OFR2 gives YZnGa [Imm2, orthorhombic] a calculated band gap of 0.00 eV.